DFT results

1. Ti2PdSn (I4/mmm): DFT (r2SCAN) net magnetization 0.54 Bohr magnetons per atom